Calculated properties

## Mg-Zr-Al compound MgZr2Al (No. 123)
rVV10 results
formation energy from the elements: -0.20 eV per atom

## scandium tin telluride Sc3SnTe2 (No. 71)
WC results
remark: doubtful: it includes the strain energy of another functional's geometry
formation energy from the elements: -1.04 eV per atom

## Pb2OSe (No. 122)
WC results
formation energy from the elements: -0.60 eV per atom

## CaMg2P2 (P-3m1)
MN15-L results
effective mass of electrons: 0.45 m0

## Sr-Ir-Cd compound Sr2IrCd (No. 8), biaxial ε_∥ = +2.25%, (001) plane
HSE06 hybrid DFT results
remark: without LO-TO splitting
top zone-centre optical mode: 153 cm-1

## B4PNSb2 (No. 160)
r2SCAN meta-GGA results
D_calc: 5.060 g/cc
average distance from each atom to its closest neighbor: 1.914 angstrom
unit-cell parameter a: 3.385 angstrom
c lattice constant: 32.92 angstrom
mean N-site bond distance (CN = 4): 1.895 angstrom

## Hg2As3P (No. 7)
HISS results
remark: doubtful
orientationally averaged effective hole mass (harmonic average): 0.506 m0

## magnesium metaphosphate (MgP2O6) (No. 162)
r2SCAN+D3(BJ)-ATM results
effective mass of electrons: 0.46 m0